First-principles data

Ti7WC8 (space group Fm-3m) | DFT-r2SCAN | enthalpy of formation: -0.90 eV per atom
Cu7Zr16N16Se12 (space group Pm) | DFT-r2SCAN | enthalpy of formation: -1.49 eV per atom
claudetite II (As2O3), non-spin-polarized | DFT-r2SCAN | enthalpy of formation: -1.26 eV per atom [experimental value: As2O3 (claudetite (monoclinic), P21/c): formation enthalpy = -654.8 kJ/mol]
MoTc2Be (space group Fm-3m) | DFT-r2SCAN | enthalpy of formation: 0.00 eV per atom
Na2Te (space group P63/mmc) | HSE06+D3 | enthalpy of formation: -0.92 eV per atom [experimental value: Na2Te (II): formation enthalpy = -84 kcal/mol]
Sr5CaIr4O18 (space group P1) | DFT-r2SCAN | enthalpy of formation: -1.87 eV per atom
Hg11Te12 (space group Pmm2) | r2SCAN+rVV10 | enthalpy of formation: -0.10 eV per atom
Fe6Ga (space group R-3m) | DFT-r2SCAN | enthalpy of formation: -0.07 eV per atom
Na2PdPtCuAg (space group Cm) | DFT-r2SCAN | enthalpy of formation: -0.19 eV per atom
ErScNi (space group Pnma) | DFT-r2SCAN | enthalpy of formation: -0.34 eV per atom
Al4SiO8 (space group C2/m) | DFT-r2SCAN | enthalpy of formation: -3.19 eV per atom
Ca2PbZrO6 (space group P-1) | DFT-r2SCAN | enthalpy of formation: -2.75 eV per atom
Sr4GeTe2 (space group Cc) | r2SCAN+rVV10 | enthalpy of formation: -1.41 eV per atom
RuOs (space group P-6m2) | DFT-r2SCAN | enthalpy of formation: -0.01 eV per atom
V36Ga11BC12 (space group Pmm2), non-spin-polarized | DFT-r2SCAN | enthalpy of formation: -0.49 eV per atom
CdSb2O6 (space group P321) | r2SCAN+rVV10 | enthalpy of formation: -1.61 eV per atom
Na6TlTe2 (space group P3m1) | r2SCAN+rVV10 | enthalpy of formation: -0.73 eV per atom
CsGaTi2O6 (space group Immm) | r2SCAN+rVV10 | enthalpy of formation: -2.88 eV per atom
NdScSi (space group I4/mmm) | r2SCAN+rVV10 | enthalpy of formation: -0.72 eV per atom
pyrochlore Er2Sn2O7 | DFT-r2SCAN | enthalpy of formation: -2.87 eV per atom
Ag3Ru2Sb(SO4)6 (space group C2) | r2SCAN+U | enthalpy of formation: -1.27 eV per atom
HfN (space group P63/mmc), no spin | DFT-r2SCAN | enthalpy of formation: -1.77 eV per atom [experimental value: HfN (B1, Fm-3m): formation enthalpy = -88.2 kcal/mol (298 K)]
PbCe2ThGe4O16 (space group P1) | DFT-r2SCAN | enthalpy of formation: -2.38 eV per atom
TlSc3S5 (space group Pnma) | r2SCAN+rVV10 | enthalpy of formation: -1.95 eV per atom